{"compound": "gas-phase reaction SiCl(CH3)3 + Si(NH2)(OSiH3)3 → Si(CH3)3(NH2) + SiCl(OSiH3)3", "system": "second reactant: a molecular model of an amino group on oxide; surface modeled: silicon oxynitride", "method": "ωB97M-V//ωB97X-D3(BJ)", "remark": "not checked against measurements", "enthalpy of reaction at 298 K [kJ mol⁻¹]": 27.2, "ΔG of reaction at 100 °C and 1 bar [kJ mol⁻¹]": 20.6, "ΔG of reaction at 200 °C and 1 bar [kJ mol⁻¹]": 19.4, "ΔG of reaction at 300 °C and 1 bar [kJ mol⁻¹]": 18.2, "ΔG of reaction at 400 °C and 1 bar [kJ mol⁻¹]": 17.2}
{"compound": "the gas-phase reaction Hf(MeCp)(OtBu)3 → Hf(MeCp)(OH)(OtBu)2 + Me2C=CH2", "method": "PBE0-D3(BJ)", "remark": "not checked against measurements", "reaction enthalpy at 298 K [kJ mol⁻¹]": 80.3, "entropy change of the reaction at 298 K and 1 bar [J/(mol K)]": 184}
{"compound": "gas-phase reaction SH2 → S + H2", "method": "r2SCAN-D4//PBE0-D3(BJ)", "remark": "not checked against measurements", "reaction enthalpy at 298 K [kJ mol⁻¹]": 303.3}
{"compound": "gas-phase reaction ZnH(NiPr2) → Zn + HNiPr2", "method": "r2SCAN-D4//PBE0-D3(BJ)", "remark": "not checked against measurements", "reaction enthalpy at 298 K [kJ mol⁻¹]": 26.0}
{"compound": "vapor-phase conversion of SiHCl3 and CH3 into SiHCl2 and CH3Cl by an abstraction mechanism", "method": "PW6B95-D3(BJ)//ωB97X-D3(BJ)", "enthalpy of reaction at 298 K [kJ mol⁻¹]": 101.8}
{"compound": "gas-phase reaction CoBr2 + NH3 → CoBr(NH2) + HBr", "method": "r2SCAN-D4//PBE0-D3(BJ)", "remark": "not checked against measurements", "reaction enthalpy at 298 K [kJ mol⁻¹]": 109.3}
{"compound": "the gas-phase reaction Si(NHiPr)(OMe)3 → Si(NH2)(OMe)3 + propene", "method": "ωB97M(2)//PBE0-D3(BJ)", "remark": "not checked against measurements", "reaction enthalpy at 298 K [kJ mol⁻¹]": 70.5}
{"compound": "gas-phase reaction CF4 → CF3 + F", "method": "r2SCAN+rVV10//PBE0-D3(BJ)", "reaction enthalpy at 298 K [kJ mol⁻¹]": 528.7}
{"compound": "gas-phase reaction SiBr3CH3 → SiBr3 + CH3", "method": "optB88-vdW//PBE0-D3(BJ)", "remark": "not checked against measurements", "reaction enthalpy at 298 K [kJ mol⁻¹]": 346.3}
{"compound": "gas-phase reaction CH3NHCCH → CHCNH + CH3", "method": "optB88-vdW//PBE0-D3(BJ)", "reaction enthalpy at 298 K [kJ mol⁻¹]": 255.4}
{"compound": "insertion reaction WF6 + SiCl2 → W(SiCl2F)F5 in the gas phase", "method": "PW6B95-D3(BJ)//ωB97X-D3(BJ)", "remark": "the same calculation in ωB97M-V missed its lab check on transition metals' reaction enthalpies", "enthalpy of reaction at 298 K [kJ mol⁻¹]": -114.4}
{"compound": "the gas-phase reaction cyclo[C(CH2CH3)CH2CH2CH2CH] → cyclo[C(CH2CH3)CHCH2CHCH] + H2", "method": "r2SCAN-D4//PBE0-D3(BJ)", "remark": "not checked against measurements", "reaction enthalpy at 298 K [kJ mol⁻¹]": 100.3}
{"compound": "the gas-phase reaction Ti(NMe2)3(O2CH) → TiH(NMe2)3 + CO2", "method": "PBE0-D3(BJ)", "remark": "not checked against measurements", "reaction enthalpy at 298 K [kJ mol⁻¹]": 156.0, "entropy change of the reaction at 298 K and 1 bar [J/(mol K)]": 145}
{"compound": "the gas-phase reaction Ni(acac)2 → Ni(acac)(CH3) + CH3C(O)CHCO", "system": "acac: acetylacetonate", "method": "rev-vdW-DF2//PBE0-D3(BJ)", "remark": "not checked against measurements; a ground state's spin is unsure", "reaction enthalpy at 298 K [kJ mol⁻¹]": 316.4}
{"compound": "gas-phase formation of SiHCl2N(CH3)2 and HCl from SiHCl3 and HN(CH3)2 by protonolysis", "method": "PBE0-D3(BJ)//ωB97X-D3(BJ)", "enthalpy of reaction at 298 K [kJ mol⁻¹]": 16.5}
{"compound": "gas-phase reaction Ta(NtBu)(NEt2)3 + SiH4 → Ta(NtBu)H(NEt2)2 + SiH3(NEt2)", "method": "r2SCAN-D4//PBE0-D3(BJ)", "remark": "not checked against measurements", "reaction enthalpy at 298 K [kJ mol⁻¹]": 54.3}